First-principles data

tetragonal ScY$_4$As$_5$ [I4/m] was studied in optB86b-vdW, where its DOS near E$_F$ (about ±0.4 eV) equals 0.126 states/eV per atom. Hf3Ni2Zn [P4/mmm] was studied in GAM, where its DOS near E$_F$ (about ±0.4 eV) equals 0.966 states/eV per atom. Within HISS, orthorhombic AuRuNb [Cmcm] is found to have a DOS near E$_F$ (about ±0.4 eV) of 0.310 states/eV per atom. Rhodium incorporated on the platinum sublattice (Rh$_{\mathrm{Pt}}$) in tetragonal diplatinum silicide (1/16 substitution) was studied in DFT-PBEsol (remark: doubtful: the cell's symmetry or starting geometry may have kept it from a lower structure), where its DOS near E$_F$ (about ±0.4 eV) equals 0.416 states/eV per atom. Within r2SCAN+SOC, cubic Al$_2$Lu$_6$N [Fm$\bar{3}$m] is found to have a DOS near E$_F$ (about ±0.4 eV) of 0.722 states/eV per atom. A neutral indium-site vacancy (V$_{\mathrm{In}}$) in tetragonal In$_8$CuAg$_3$ [P422] (periodic cell with 24 atoms) was studied in DFT-PBEsol, where its DOS near E$_F$ (about ±0.4 eV) equals 0.404 states/eV per atom. Within PBEsol+SOC, germanium incorporated on the antimony sublattice (Ge$_{\mathrm{Sb}}$) in tetragonal USbBi [P4/nmm] (1/8 substitution) is found to have a DOS near E$_F$ (about ±0.4 eV) of 1.727 states/eV per atom, a net spin magnetic moment per cell of 0.389 Bohr magnetons, a largest local magnetic moment (spin contribution) of 1.623 Bohr magnetons and a magnitude of the largest atomic orbital magnetic moment of 2.825 Bohr magnetons. A neutral Pt-on-Ag antisite in PtPd2Ag3 [P-3m1] (36-atom cell) was studied in DFT-PBEsol, where its DOS near E$_F$ (about ±0.4 eV) equals 0.738 states/eV per atom. A neutral indium-site vacancy (V$_{\mathrm{In}}$) (next to 6 Ca and 3 Zn) in trigonal InZnCa [P31m] (periodic cell with 27 atoms) was studied in OFR2, where its DOS near E$_F$ (about ±0.4 eV) equals 0.538 states/eV per atom. Within hybrid DFT (HSE06), orthorhombic NbZrSb [Fmmm] is found to have a DOS near E$_F$ (about ±0.4 eV) of 0.418 states/eV per atom, a G$_{Hill}$ of 45.30 GPa, a VRH Young's modulus of 122.8 GPa, a Hill-averaged Poisson ratio of 0.355, a polycrystalline longitudinal sound velocity of 4.984 km s⁻¹ and an isotropic aggregate V$_S$ of 2.363 km s⁻¹. Within HISS, a neutral potassium-site vacancy (V$_{\mathrm{K}}$) in tetragonal CuAgK$_2$F$_6$ [I4/mmm] (periodic cell with 30 atoms) (remark: doubtful: the cells may differ in a second way, such as a distortion that only some of them made, so their differences needn't come from the stated change) is found to have a DOS near E$_F$ (about ±0.4 eV) of 0.141 states/eV per atom. tetragonal Al$_4$CuRu [I4/mmm] was studied in DFT (r2SCAN), where its DOS near E$_F$ (about ±0.4 eV) equals 0.434 states/eV per atom. A neutral Ge-on-Co antisite in Co3Ga3Ge [R-3m] (28-atom cell) was studied in hybrid DFT (HSE06), where its DOS near E$_F$ (about ±0.4 eV) equals 0.227 states/eV per atom, its near-E$_F$ spin polarization equals 5.54 %, its net spin magnetic moment per cell equals 9.91 Bohr magnetons and its largest local magnetic moment (spin contribution) equals 1.306 Bohr magnetons. Within r2SCAN+SOC, platinum incorporated on the tin sublattice (Pt$_{\mathrm{Sn}}$) in cubic Sn$_2$Ir [Fm$\bar{3}$m] (1/16 substitution) is found to have a DOS near E$_F$ (about ±0.4 eV) of 0.436 states/eV per atom. Zirconium incorporated on the yttrium sublattice (Zr$_{\mathrm{Y}}$) in tetragonal AgRuY$_2$C [P4/mmm] (1/12 substitution) was studied in hybrid DFT (HSE06), where its DOS near E$_F$ (about ±0.4 eV) equals 0.358 states/eV per atom. Within r2SCAN+SOC, gallium incorporated on the germanium sublattice (Ga$_{\mathrm{Ge}}$) in rhombohedral Ti$_2$GeN [R$\bar{3}$m] (1/7 substitution) is found to have a DOS near E$_F$ (about ±0.4 eV) of 0.619 states/eV per atom.